Simulation summary

| Compound | Method | Pt–Cl internuclear separation for the new bond in the first-listed product [angstrom] | Mayer bond order between the newly bonded Pt and Cl atoms in the first product | Hirshfeld charge of Pt in the first product [e] | d(Si–F) of the new bond in the second product [angstrom] | Mayer bond order of the new Si-F bond in the second product | Hirshfeld charge of the silicon atom in the second product [e] |
|---|---|---|---|---|---|---|---|
| gas-phase formation of PtClF<sub>5</sub> and SiCl<sub>3</sub>F from PtF<sub>6</sub> and SiCl<sub>4</sub> via ligand exchange | ωB97X-D3(BJ) | 2.23 | 0.96 | 0.91 | 1.58 | 1.18 | 0.42 |